{"formula": "Ru2NiCuAl2", "sg": "P4mm, tetragonal", "case": "[100] axis strained uniaxially by -0.5%", "xc": "MACE-MPA-0 (machine-learned potential)", "energy relative to the unstrained cell [meV/atom]": 0.165, "uniaxial stress, positive in tension [GPa]": -0.814}
{"formula": "Sc3O", "sg": "P6322, hexagonal", "case": "(0001)-plane biaxial strain: +0.5%", "xc": "r2SCAN", "strain normal to the (0001) plane [%]": -0.247}